First-principles data

Q: What does CCSD(T)//ωB97X-D3(BJ) give for the I-loss channel forming MnI⁻ in DEA to gaseous MnI$_2$ (remark: not checked against measurements)?
A: The thermochemical threshold at 0 K is 1.60 eV.